Formula	Space group	Case	Theory	Remark	Result
hcp Cd	-	-	r2SCAN	-	density of states within about 0.2 eV of the Fermi level 0.241 states/eV per atom; mean Fermi velocity 12.78 10⁵ m/s
NaBi	-	slab model of the (110) surface, about 14 Å thick ({100} on the underlying cubic axes), with K for the outermost Na	PBEsol	doubtful	density of states within about 0.2 eV of the Fermi level 0.474 states/eV per atom
Hf2TiCN2(001) surface	I4/mmm	6.9 Å film	LDA	-	density of states within about 0.2 eV of the Fermi level 0.308 states/eV per atom
TiIrO4	I-4m2	-	vdW-DF2	-	density of states within about 0.2 eV of the Fermi level 0.630 states/eV per atom
LaAg2(110) surface	Imma	6.0 Å film	PBEsol	-	density of states within about 0.2 eV of the Fermi level 0.961 states/eV per atom
Janus PtSSe	-	-	r2SCAN	doubtful	density of states within about 0.2 eV of the Fermi level 0.112 states/eV per atom
L12 NbRu3	Pm-3m	(111) surface, 9.0 Å film	PBEsol	-	density of states within about 0.2 eV of the Fermi level 1.055 states/eV per atom
LaB6(111) surface	Pm-3m	11.9 Å film	PW91	-	density of states within about 0.2 eV of the Fermi level 0.124 states/eV per atom
Co2NiAl(100) surface	I4/mmm	5.3 Å film	PBE	-	density of states within about 0.2 eV of the Fermi level 1.371 states/eV per atom; spin polarisation near the Fermi level -73.02 %; largest spin moment on one atom 1.437 μB
Al3Ni2(10-11) surface	R-3m	7.1 Å film	PBEsol	-	density of states within about 0.2 eV of the Fermi level 0.608 states/eV per atom
Al2Cu(001) surface	Immm	8.3 Å film	PBEsol	-	density of states within about 0.2 eV of the Fermi level 0.274 states/eV per atom
C54 TiGe2(010) surface	-	10.7 Å film	r2SCAN	-	density of states within about 0.2 eV of the Fermi level 0.460 states/eV per atom
TiVGe2Si2(100) surface	C2	6.2 Å film	PBEsol	-	density of states within about 0.2 eV of the Fermi level 0.697 states/eV per atom
Hf3ZrCN(010) surface	Amm2	15.1 Å film	PBE	-	density of states within about 0.2 eV of the Fermi level 0.618 states/eV per atom
NiCoAl	F-43m	-	PBE	-	density of states within about 0.2 eV of the Fermi level 1.564 states/eV per atom; mean Fermi velocity 1.669 10⁵ m/s; spin polarisation near the Fermi level -65.87 %; largest spin moment on one atom 0.736 μB
MgSc2Ga2(100) surface	P4/mbm	7.2 Å film	r2SCAN	-	density of states within about 0.2 eV of the Fermi level 0.867 states/eV per atom